Computed values

When the reaction Hf(NEtMe)4 → Hf(NEtMe)3* + NEtMe* (Hf(NEtMe)4 = tetrakis(ethylmethylamido)hafnium) at a full inhibitor layer of acetylacetone (enol) (bound by Hacac → C5H7O2* + ½ H2; 2.7 per nm²), less one molecule per cell, on clean Cu(111) (1.48 nm² cell) is calculated with optB88-vdW//r2SCAN+rVV10 (remark: not checked against measurements; the inhibitors move aside, over an unknown barrier), the E(adsorbed products) − E(separated reactants) is 0.29 eV.
We ran r2SCAN+rVV10//rev-vdW-DF2 on the ring-opening step cyclo[C(CHC)CHCHCHCH]* -> CHCHC(CHC)CHCH* on the Co(0001) surface (remark: not checked against measurements; its magnetic state may differ from rev-vdW-DF2's) and found that its reaction energy at infinite separation of the adsorbed species is 0.35 eV.
We ran r2SCAN+rVV10 on the etch step (*Si)2(*SiF)SiF + F2(g) → (*Si)2SiF2 + *SiF2 (F2 breaking the Si-Si dimer bond; biaxially strained by +2%) on Si(100)(2×1) with two F atoms per dimer (one on each Si) (1.23 nm² cell) (remark: not checked against measurements) and found that its energy change on forming the product from the separated reactants is -8.64 eV.
We ran optB88-vdW//r2SCAN+rVV10 on the reaction RuCpEt(CO)2 → Ru(C5H5)Et(CO)* + CO (RuCpEt(CO)2 = dicarbonyl(cyclopentadienyl)(ethyl)ruthenium) at a full inhibitor layer of acetylacetone (enol) (bound by Hacac + NH2* → C5H7O2* + NH3; 3.4 per nm²), less one molecule per cell, on non-crystalline Si₃N₄ with 4.3 surface NH₂ and 4.3 surface NH per square nanometer (1.16 nm² cell) (remark: not checked against measurements; its edge-sharing tetrahedra may be unusually reactive; one patch of a glass that a learned potential made; the slab has a lower form) and found that its E(adsorbed products) − E(separated reactants) is 1.88 eV and its reaction energy from the separated reactants to the separated products is 1.98 eV.
We ran r2SCAN+rVV10 on the reaction O-H* + B2H6 → O-BH2* + BH3* + H2 (with further changes of bonds) on amorphous SiO2 with 4.1 OH per nm² (1.45 nm² cell) (remark: not checked against measurements; one patch of a glass that a learned potential made; the slab has a lower form) and found that its ΔE_rxn (separated reactants → separated products, surface annealed) is -0.09 eV.
When the reaction AlH(EtCp)* → Al(EtCp)* + H* on Al/Co-terminated CoAl(110) is calculated with optB88-vdW//rev-vdW-DF2 (remark: this method puts whole depositions too far uphill), the reaction energy at infinite separation of the adsorbed species is -0.77 eV.
We ran rev-vdW-DF2 on Al(C₂H₅)₂(CH₃)(ads) → Al(C₂H₅)(CH₃)(ads) + C₂H₅(ads) on Al₃Ta(110) with Al termination (remark: this method puts whole depositions too far uphill) and found that its reaction energy at infinite separation of the adsorbed species is 0.14 eV.
When the dissociation AlH₂(Me-amd)* → AlH₂* + Me-amd* on the Ru(0001) surface (Me-amd: N,N'-dimethylacetamidinate) is calculated with rev-vdW-DF2 (remark: this method puts whole depositions too far uphill), the reaction energy at infinite separation of the adsorbed species is 0.30 eV.
We ran optB88-vdW//r2SCAN+rVV10 on the reaction F* + SiMe3(NMe2) → NMe2* + SiMe3F (SiMe3(NMe2) = (dimethylamino)trimethylsilane) on F-terminated amorphous HfO₂ (6.7 F nm⁻²) (1.19 nm² cell) (remark: not checked against measurements; one patch of a glass that a learned potential made; the slab has a lower form) and found that its E(adsorbed products) − E(separated reactants) is -0.56 eV, its reaction energy from the separated reactants to the separated products is -0.03 eV and its reaction energy for desorption of the gaseous product is 0.53 eV.
When the dissociation of Al(CH₃CH(CH₂)CH₃)2(Cp)* into Al(CH₃CH(CH₂)CH₃)(Cp)* and CH₃CH(CH₂)CH₃* on Al/Ni-terminated NiAl(110) is calculated with r2SCAN+rVV10//rev-vdW-DF2 (remark: this method puts whole depositions too far uphill), the reaction energy at infinite separation of the adsorbed species is -0.25 eV.
When the reaction TaNI* + H* → TaN* + HI* on N-terminated ε-TaN(10-11) is calculated with r2SCAN+rVV10//rev-vdW-DF2 (remark: this method puts whole depositions too far uphill), the reaction energy at infinite separation of the adsorbed species is 2.66 eV.
We ran optB88-vdW//rev-vdW-DF2 on the reaction Mo((CH3)3CN)2(N(CH3)2)2* + H* → Mo((CH3)3CN)2(N(CH3)2)* + HN(CH3)2* on Si-terminated Mo3Si(110) (remark: this method puts whole depositions too far uphill) and found that its reaction energy at infinite separation of the adsorbed species is -0.99 eV.
When SiHCl(ads) → SiCl(ads) + H(ads) on tetragonal MoSi₂(110) (Mo/Si termination) is calculated with r2SCAN+rVV10//rev-vdW-DF2 (remark: not checked against measurements), the reaction energy at infinite separation of the adsorbed species is 0.12 eV.
We ran rev-vdW-DF2//r2SCAN+rVV10 on the reaction GeH2* → Ge* + H2(g) (elimination from an adsorbed fragment; the group's H leaves with one of its own H atoms) bridging the two atoms of one dimer (Ge and Ge) on otherwise H-covered Si(001)-2×1, with its top layer of Ge (2.36 nm² cell) (remark: not checked against measurements) and found that its reaction energy including product desorption is 0.38 eV.
When the transfer of one hydrogen atom from adsorbed COH to the Mo/N-terminated β-Mo₂N(001) surface to leave adsorbed CO is calculated with rev-vdW-DF2 (remark: not checked against measurements), the reaction energy at infinite separation of the adsorbed species is -0.72 eV.
When the decomposition of CH₃NH* into CH₂NH* and H* over Si/Ti-terminated TiSi₂(131) in the C54 phase (lattice constants ordered a < b < c) is calculated with rev-vdW-DF2 (remark: not checked against measurements), the reaction energy at infinite separation of the adsorbed species is 0.16 eV.
We ran rev-vdW-DF2 on BCl* + * → B* + Cl* on Mo(110), with * a surface site (remark: not checked against measurements) and found that its reaction energy at infinite separation of the adsorbed species is -0.71 eV.
When the dissociation of adsorbed Ru(C₆H₆) into adsorbed Ru and adsorbed C₆H₆ on the Al-terminated RuAl(100) surface is calculated with rev-vdW-DF2 (remark: this method puts whole depositions too far uphill), the reaction energy at infinite separation of the adsorbed species is 1.19 eV.
We ran r2SCAN on r2SCAN+rVV10 geometries on the reaction Si-O + HF → Si-F + H-O of one molecule with one Si-O bond in amorphous SiO_x network with stoichiometry x = 1.5 (represented by Si₄₄O₆₆) (at one 1.65 Å bond picked for a low product, with the attacked Si bonded to 2 O and 2 Si, and the leaving O to 2 Si at an angle of 153° to the bond) (remark: the same calculation in r2SCAN+rVV10 missed its lab check on reaction energies; the glass is a bond-switching model) and found that its reaction energy ΔE referenced to the isolated molecule and the bare glass, negative if favorable is -0.55 eV.
We ran RPBE//rev-vdW-DF2 on H₂O* + O* → 2 OH* on the Si-terminated NiSi₂(111) surface (remark: not checked against measurements) and found that its reaction energy at infinite separation of the adsorbed species is -1.89 eV.
When the reaction O-H* + HfCl4 → O-HfCl3* + HCl on hydroxylated hexagonal La2O3(0001), with 10.0 OH per nm² (1.20 nm² cell) is calculated with HSE06-D3(BJ)//r2SCAN+rVV10 (remark: not checked against measurements; other bonds change too; the slab has a lower form; the surface has many forms, and lower ones may exist), the E(adsorbed products) − E(separated reactants) is -2.96 eV, the reaction energy from the separated reactants to the separated products is -2.43 eV and the reaction energy for desorption of the gaseous product is 0.53 eV.
We ran RPBE//rev-vdW-DF2 on the surface reaction WCl₆(ads) + Si(CH₃)₃(ads) → WCl₅(ads) + SiCl(CH₃)₃(ads) on W(110) (remark: this method puts whole depositions too far uphill) and found that its reaction energy at infinite separation of the adsorbed species is -2.28 eV.
We ran r2SCAN+rVV10//rev-vdW-DF2 on the surface reaction Al(CH₃CH(CH₂)CH₃)3Cl(ads) + TiCl₃(ads) → Al(CH₃CH(CH₂)CH₃)2Cl(ads) + Ti(CH₃CH(CH₂)CH₃)Cl₃(ads) on Al₃Ti(110) with Al termination (remark: this method puts whole depositions too far uphill; may include the slab's own magnetism) and found that its reaction energy at infinite separation of the adsorbed species is -0.68 eV.
We ran r2SCAN+rVV10//rev-vdW-DF2 on Pt–CH₂ bond cleavage in adsorbed Pt(CH₂), giving Pt* + CH₂*, on Pt(111) (remark: this method puts whole depositions too far uphill) and found that its reaction energy at infinite separation of the adsorbed species is 0.26 eV.